Computed values

crystal	symmetry	method	result
cubic BaNbO3	-	r2SCAN	electrical resistivity due to phonon scattering at 300 K in the direction of highest conductivity, calculated with r²SCAN 9.94 μΩ·cm; resistivity ratio of the least conductive to the most conductive direction at the r2SCAN level 1.00; phonon contribution to the electrical resistivity at 77 K (Ziman formula) 0.51 μΩ·cm; temperature coefficient of resistivity (TCR) due to electron-phonon scattering at 300 K, calculated with r2SCAN 0.504 % per K; Drude relaxation time at 300 K (r2SCAN) 22.6 fs; ħω_p (r²SCAN) 4.67 eV
ordered Zr0.5Ti0.5C	R-3m	r2SCAN	electrical resistivity due to phonon scattering at 300 K in the direction of highest conductivity, calculated with r²SCAN 15.01 μΩ·cm; resistivity ratio of the least conductive to the most conductive direction at the r2SCAN level 1.14; r2SCAN electron-phonon resistivity at 77 K in the Ziman approximation 0.77 μΩ·cm; temperature coefficient of resistivity (TCR) due to electron-phonon scattering at 300 K 0.515 % per K; Drude relaxation time at 300 K (r2SCAN) 23.5 fs; ħω_p (r²SCAN) 3.57 eV
Rh2Zn3	I4/mmm	r2SCAN	electrical resistivity due to phonon scattering at 300 K in the direction of highest conductivity, calculated with r²SCAN 7.63 μΩ·cm; resistivity ratio of the least conductive to the most conductive direction at the r2SCAN level 1.32; r2SCAN electron-phonon resistivity at 77 K in the Ziman approximation 1.53 μΩ·cm; temperature coefficient of resistivity (TCR) due to electron-phonon scattering at 300 K, calculated with r2SCAN 0.353 % per K; Drude relaxation time at 300 K (r2SCAN) 17.7 fs; ħω_p (r²SCAN) 5.78 eV
Ni3GaTe2	P6_3/mmc	r2SCAN	electrical resistivity due to phonon scattering at 300 K in the direction of highest conductivity, calculated with r²SCAN 15.15 μΩ·cm; resistivity ratio of the least conductive to the most conductive direction at the r2SCAN level 14.90; r2SCAN electron-phonon resistivity at 77 K in the Ziman approximation 3.71 μΩ·cm; temperature coefficient of resistivity (TCR) due to electron-phonon scattering at 300 K, calculated with r2SCAN 0.358 % per K; Drude relaxation time at 300 K (r2SCAN) 14.0 fs; ħω_p (r²SCAN) 3.98 eV
HfGe2	Fddd	r2SCAN	electrical resistivity due to phonon scattering at 300 K in the direction of highest conductivity, calculated with r²SCAN 13.04 μΩ·cm; resistivity ratio of the least conductive to the most conductive direction at the r2SCAN level 1.19; r2SCAN electron-phonon resistivity at 77 K in the Ziman approximation 2.33 μΩ·cm; temperature coefficient of resistivity (TCR) due to electron-phonon scattering at 300 K, calculated with r2SCAN 0.358 % per K; Drude relaxation time at 300 K 9.6 fs; ħω_p (r²SCAN) 5.98 eV
NbMoCN	Pmm2	r2SCAN	electrical resistivity due to phonon scattering at 300 K in the direction of highest conductivity, calculated with r²SCAN 16.50 μΩ·cm; resistivity ratio of the least conductive to the most conductive direction at the r2SCAN level 1.38; r2SCAN electron-phonon resistivity at 77 K in the Ziman approximation 1.06 μΩ·cm; temperature coefficient of resistivity (TCR) due to electron-phonon scattering at 300 K, calculated with r2SCAN 0.512 % per K; Drude relaxation time at 300 K (r2SCAN) 51.2 fs; ħω_p (r²SCAN) 2.27 eV
Sc4B4CO	R3m	r2SCAN	electrical resistivity due to phonon scattering at 300 K in the direction of highest conductivity, calculated with r²SCAN 21.46 μΩ·cm; resistivity ratio of the least conductive to the most conductive direction at the r2SCAN level 2.80; r2SCAN electron-phonon resistivity at 77 K in the Ziman approximation 0.89 μΩ·cm; temperature coefficient of resistivity (TCR) due to electron-phonon scattering at 300 K, calculated with r2SCAN 0.518 % per K; Drude relaxation time at 300 K (r2SCAN) 15.3 fs; ħω_p (r²SCAN) 3.42 eV
Ni6Be5Zn3	P4/mmm	r2SCAN	electrical resistivity due to phonon scattering at 300 K in the direction of highest conductivity, calculated with r²SCAN 6.62 μΩ·cm; resistivity ratio of the least conductive to the most conductive direction at the r2SCAN level 1.02; phonon contribution to the electrical resistivity at 77 K (Ziman formula) 0.79 μΩ·cm; temperature coefficient of resistivity (TCR) due to electron-phonon scattering at 300 K, calculated with r2SCAN 0.403 % per K; Drude relaxation time at 300 K (r2SCAN) 21.4 fs; ħω_p (r²SCAN) 5.86 eV